Calculations on GaZn₂Ag₂YTe₂O₁₂ (I4₁/acd, tetragonal) with r2SCAN yield a net moment of 0.00 μB/atom.
With r2SCAN+U, we obtain for the (100) surface plane of calcium samarium iron oxide CaSmFeO₄ (Aem2, orthorhombic) (remark: may be polar) a surface energy of 2.13 J/m2.
Calculations on the lithium magnesium bismuth antimonide Li₅Mg₂Bi₂Sb (R3m, rhombohedral) with HSE06+D3 yield a net moment of 0.00 μB/atom.
Calculations on W₂Si₃O₁₂ (110) (Cccm, orthorhombic) with PBEsol yield an ionization energy of 6.86 eV.
Calculations on the (20-1) surface of InV3O9 (C2/m) with r2SCAN+rVV10 yield a surface energy of 0.88 J/m2.
Calculations on the gallium aluminum arsenide GaAl₂As₃ (P6₃mc, hexagonal) with HSE06 yield a least vertical distance from the electrons' band to the next, near its edge, in HSE06, up to 5 eV of 0.10 eV and a limited density-of-states mass of the electrons in HSE06 of 0.13 mₑ.
With r2SCAN+U, we obtain for the yttrium copper oxide YCuO₃ (Pnma, orthorhombic) a theoretical Kane energy of the transition across the least direct gap of 0.00 eV, a theoretical height of the onset of absorption above the band gap of 0.25 eV, a birefringence at 589 nm of 1.095 and a refractive index at 589 nm of 2.89.
With r2SCAN+rVV10, we obtain for NO₃CBF₄ (P1̄, triclinic) a theoretical band gap of 2.67 eV.